Computed values

According to r²SCAN+rVV10 with HSE06 band edges, a carbon-on-bismuth substitution in BiSbTe3 in P2/m, no. 10 (ordered alloy) (remark: this method missed its lab check) has a most positive stable charge of 1 e and a lowest stable charge state of -1 e.
At the hybrid DFT (HSE06) level, Al on Zn's site near the interface of amorphous Al2O3 on amorphous InGaZn4O7 (3.8 Å into the amorphous InGaZn4O7 from interface 2, at a site bonded to 5 O, Fermi level at the VBM of amorphous InGaZn4O7, against fcc Al and hcp Zn) (remark: one site in one model; a hybrid's energy for a metal is a doubtful reference; not checked against measurements) shows a formation energy, charge state +1 of -6.31 eV.
According to r²SCAN on r²SCAN+rVV10 geometries, a Cl atom (bonded to W, and to Ru of the surface) of intact adsorbed WOCl4 on Ru(0001), with a quarter layer of O in hcp hollows (2×2) (coverage 0.99 per nm²) (remark: at best metastable, as a reacted form is lower) has a Bader charge on Cl in the ground state of -0.54 e, a final-state Bader charge of Cl, including the core-hole charge of 0.00 e and a screening electrons gained by the adsorbate with the core hole (Bader count, which overstates charge transfer) of 0.61.
According to rev-vdW-DF2//r²SCAN+rVV10, hydroxylated MgO(111), with 13.1 bridging OH per nm², after replacing 1.1 OH per nm² by F (0.92 nm² cell) has a vacuum level shift relative to the unmodified surface, referenced to the electrostatic potential deep in the slab of 0.26 eV.